Computed values

Ca-Ni-Ga compound CaNi₃Ga₂ [P6/mmm, #191] by r²SCAN+rVV10 → energy of formation -0.45 eV per atom
Li-Sm-Zn compound Li₂Sm₂Zn₁₅ [R3̄m, #166] by r2SCAN → energy of formation -0.31 eV per atom
Mg2ZnTe3 [Cc] by HSE06 → energy of formation -0.89 eV per atom
Nb18CrGa11 [C2] by r2SCAN → energy of formation -0.36 eV per atom
ZrTa₃N₆ (zirconium tantalum nitride) [Pmc2₁, #26] by r2SCAN → energy of formation -1.35 eV per atom
Ti₃CuO (titanium copper oxide) [Cmcm, #63] by PBEsol → energy of formation -1.22 eV per atom
Cd₂OSe [I4̄2d, #122] by r2SCAN → energy of formation -0.93 eV per atom
K2GeTe3 [C2/m] by r2SCAN → energy of formation -0.74 eV per atom